1. Zn2PBr (space group I-42d, tetragonal), -1.5% uniaxial strain along [001]: PBEsol V/N 23 Å³/atom
2. AgHg2GaSe2S2 (space group Cm, monoclinic): HSE06 electron effective mass 0.13 m₀
3. Mg4N2ClI (space group R-3m, rhombohedral): WC (remark: doubtful: it includes the strain energy of another functional's geometry) E_f -1.0 eV atom⁻¹
4. Ti2Ge (space group P-62m, hexagonal): r²SCAN V/N 16 Å³/atom
5. Y2HfAs3 (space group P-3m1, trigonal): PBEsol room-temperature resistivity 25 μΩ-cm
6. Al4Se3S (space group Cm, monoclinic): rVV10 V/N 25 Å³/atom
7. Be2CdZn2S5 (space group R3m), at 4 GPa: r²SCAN static dielectric constant κ 8
8. Sc2Zr2SiGe3As4 (space group Fmm2): r²SCAN calculated density 5.996 g/cm3, average nearest-neighbour interatomic distance 2.693 Å, cell length a 7.345 Å, cell parameter along the b axis 7.355 Å, c-axis lattice parameter 16.77 Å, average distance between Ge and its 8 nearest neighbours 2.771 Å
9. gamma''-NbNi3: PET-OMat-S (machine-learned potential) wavenumber of the lowest-lying optical phonon at the Brillouin zone centre (negative if imaginary) 171.9 1/cm
10. rock-salt CaO (space group Fm-3m), +2% biaxial strain in the (110) plane: r²SCAN strain energy per atom 7.987 meV per atom, mean in-plane stress (negative in compression) 4.748 GPa
11. ZrNbAs (space group I4/mmm, tetragonal), +1.6% biaxial strain in the (001) plane, other dimensions held: TM density of states N(E) averaged over approximately E_F ± 0.2 eV 0.540 states/eV per atom, strain energy per atom 9.860 meV per atom, mean in-plane stress (negative in compression) 5.567 GPa
12. Ba2MgBi2 (space group Cmc2_1, orthorhombic): vdW-DF-cx computed band gap 0.5 eV